DFT results

According to HSE06 hybrid DFT, orthorhombic Cu4In4SSe7 (Imm2, No. 44) has a calculated E_gap of 0.78 eV. According to DFT-LDA, a Sn-on-In substitution (site 1 of 3) in monoclinic Ga3In3P2Sb4 (Cm, No. 8) (1 in 9) has a near-Fermi-level density of states (DOS, window half-width ≈ 0.4 eV) of 0.138 states/eV per atom. At the r2SCAN meta-GGA level, trigonal AlO6RuSr (P312, No. 149) shows a bulk modulus K of 102 GPa. According to r2SCAN meta-GGA, orthorhombic C2GeSi3Sn2 (Pmm2, No. 25) has an average volume per atom of 18.1 A^3/atom. At the r2SCAN meta-GGA level, a Ca-on-Ta substitution (3-fold site) in hexagonal NTa (P-62m, No. 189) (1 in 18) shows a cell parameter a of 5.224 Å, a c-axis lattice parameter of 2.914 Å, an avg. dopant–NN distance (3 neighbors) of 2.193 Å and a relative change in mean atomic volume of 1.073 %. At the PBEsol+DMFT level, a Pb-on-Sb substitution in hexagonal FeSb2Y6 (P-62m, No. 189) (1 in 6) shows a largest local d moment surviving at long times in the paramagnet of 0.428 Bohr magnetons and a largest equal-time local magnetic moment of any d shell of 1.921 Bohr magnetons. At the AM05 level, Co5Ga (C2/m) shows a near-Fermi-level density of states (DOS, window half-width ≈ 0.4 eV) of 1.218 states/eV per atom, a spin polarization near the Fermi level of -61.06 % and a largest single-site spin moment (m_max) of 1.529 Bohr magnetons. At the HSE06 hybrid DFT level, a Se-on-As substitution (site 3 of 3) in monoclinic As5PSc6 (C2/m, No. 12) (1 in 20) shows a near-Fermi-level density of states (DOS, window half-width ≈ 0.4 eV) of 0.098 states/eV per atom. According to r2SCAN meta-GGA, the (10-10) surface of hexagonal MgRhY (P-62m, No. 189) (18.8 Å film) has a mean nearest-neighbour distance of 2.762 Å, a distance between the top and bottom atomic planes of the slab of 17.51 Å and a minimum atomic pair distance r_min of 2.624 Å. At the SevenNet-0+D3(BJ) (machine-learned potential) level, the (100) surface of monoclinic CsF4Sb (C2, No. 5) (3.8 Å film) shows a surface energy of 0.21 J/m2. According to DFT (PBEsol), tetragonal Cu8Sb (I4/mmm, No. 139) has an elastic modulus C33 of 186.4 GPa, an elastic modulus C44 of 64.60 GPa, a Hill-averaged Poisson ratio of 0.370, a polycrystalline longitudinal sound velocity of 4.679 km s⁻¹, a transverse elastic wave velocity in the polycrystal of 2.127 km s⁻¹ and a Debye temperature ΘD from the average sound velocity of 307.5 K. According to PET-OMat-S (machine-learned potential), Ti4NiCo (P4/mmm) has an average volume per atom of 14.5 A^3/atom. According to SevenNet-l3i5 (machine-learned potential), monoclinic AsBi4SbY6 (C2, No. 5) has an average volume per atom of 30.4 A^3/atom. At the rMS-RPBEl level, hexagonal InS2Sc (P6_3/mmc, No. 194) shows a calculated direct band gap of 1.742 eV. At the r2SCAN meta-GGA level, a neutral N antisite on the P site in monoclinic Al2In2N3P (Pm, No. 6) (32-atom cell, from the pure elements) shows a ΔEf of -2.10 eV. According to SevenNet-0 (machine-learned potential), a neutral missing F atom in orthorhombic FO2Ta (Imma, No. 74) (32-atom cell, from the pure elements) has a ΔEf of 4.79 eV. According to BEEF-vdW, the (110) surface of Rh3Cu7 (C2/m) (14.1 Å film) has a near-Fermi-level density of states (DOS, window half-width ≈ 0.2 eV) of 0.983 states/eV per atom. According to rev-vdW-DF2, a neutral Mo antisite on the Pt site in tetragonal Mo2PtRh (P4/mmm, No. 123) (32-atom cell) has a near-Fermi-level density of states (DOS, window half-width ≈ 0.4 eV) of 0.751 states/eV per atom. According to DFT-LDA, the (100) surface of orthorhombic Bi7La3 (Cmmm, No. 65) (9.7 Å film) has a near-Fermi-level density of states (DOS, window half-width ≈ 0.2 eV) of 0.540 states/eV per atom. At the HSE06 hybrid DFT level, the (100) surface of CaCo2SiP (I4mm) (5.7 Å film) shows a work function Φ of 3.91 eV. At the SOGGA level, La3Ag2Ga4 (C2/m) (remark: doubtful: it includes the strain energy of another functional's geometry) shows a ΔHf of -0.55 eV atom⁻¹. According to PET-OMat-S (machine-learned potential), triclinic Ge2Si2Sn (P1, No. 1) has a polycrystalline longitudinal sound velocity of 5.141 km s⁻¹, a transverse elastic wave velocity in the polycrystal of 3.067 km s⁻¹ and a Debye temperature ΘD from the average sound velocity of 347.8 K. At the HSE06 hybrid DFT level, the (101) surface of BaMgAu (P4/nmm) (15.9 Å film) shows a work function Φ of 3.21 eV. According to PBEsol+D3, a sheet of CaPS3 has an ionization potential of 6.85 eV.